Computed values

Task: estimate the rev-vdW-DF2 result for Ge1 Se1 Te1 (space group No. 11).
Answer: magnetization M 0.00 μB per atom

Q: What does r2SCAN+rVV10 give for F8 Pd1 Zr1 (space group No. 123) (remark: the magnetic order is undecided)?
A: The magnetization M is 0.20 μB per atom.

Q: What does r2SCAN+U+rVV10 give for NdNi2SbO6 (space group R3) (remark: 4f moments left out)?
A: The magnetization M is 0.00 μB per atom.

Q: What does r2SCAN+U give for Mo3 O12 Re1 (space group No. 1)?
A: The magnetization M is 0.00 μB per atom.

Task: estimate the r2SCAN+rVV10 result for La1 P3 Y2 (space group No. 12).
Answer: magnetization M 0.00 μB per atom

Task: estimate the r2SCAN+rVV10 result for Ba1 Ga1 Ir1 (space group No. 129).
Answer: magnetization M 0.00 μB per atom

Q: What does r2SCAN+rVV10 give for O6 Ru1 W1 (space group No. 83)?
A: The magnetization M is 0.00 μB per atom.

Q: What does r2SCAN give for Ba8Mo8O23 (space group P4/mmm) (remark: the magnetic order is undecided)?
A: The magnetization M is 0.00 μB per atom.

Q: What does r2SCAN give for MnCoAs (space group Pnma)?
A: The magnetization M is 1.03 μB per atom.

Task: estimate the r2SCAN result for Gd2 O5 Ru1 (space group No. 12) (remark: the magnetic order is undecided).
Answer: magnetization M 0.31 μB per atom

Q: What does r2SCAN give for CaRuSiSe5 (space group Pmmn) (remark: the magnetic order is undecided)?
A: The magnetization M is 0.02 μB per atom.

Q: What does r2SCAN give for Hf3 O4 (space group No. 2)?
A: The magnetization M is 0.00 μB per atom.

Q: What does r2SCAN give for Hf1 Mg4 N4 (space group No. 12)?
A: The magnetization M is 0.00 μB per atom.

Task: estimate the r2SCAN result for Be1 Cd4 O5 (space group No. 1).
Answer: magnetization M 0.00 μB per atom

Task: estimate the r2SCAN result for Hf1 La2 O4 (space group No. 8) (remark: the magnetic order is undecided).
Answer: magnetization M 0.04 μB per atom

Task: estimate the r2SCAN result for Co2 Fe1 Rh3 (space group No. 65).
Answer: magnetization M 1.81 μB per atom

Q: What does r2SCAN give for Ag3InHfO5 (space group Cmc21)?
A: The magnetization M is 0.00 μB per atom.

Q: What does vdW-DF-cx give for K1 Sb1 Se1 Te1 (space group No. 11)?
A: The magnetization M is 0.00 μB per atom.

Task: estimate the r2SCAN result for Ti3Nb2Mn5 (space group R-3m) (remark: the magnetic order is undecided).
Answer: magnetization M 0.21 μB per atom

Q: What does r2SCAN give for La1 Sc3 Si3 (space group No. 2) (remark: the magnetic order is undecided)?
A: The magnetization M is 0.03 μB per atom.

Task: estimate the r2SCAN+U result for Cr1 F5 V1 (space group No. 15).
Answer: magnetization M 0.00 μB per atom
When it is measured, the saturation moment per atom is 0.123 μB.

Task: estimate the r2SCAN result for Cd4 Nb2 O9 (space group No. 158).
Answer: magnetization M 0.00 μB per atom

Q: What does LDA give for ordered In<sub>0.5</sub>Ga<sub>0.5</sub>Te (space group No. 140)?
A: The magnetization M is 0.00 μB per atom.

Task: estimate the r2SCAN result for Al2 Au1 Cr1 (space group No. 225).
Answer: magnetization M 1.00 μB per atom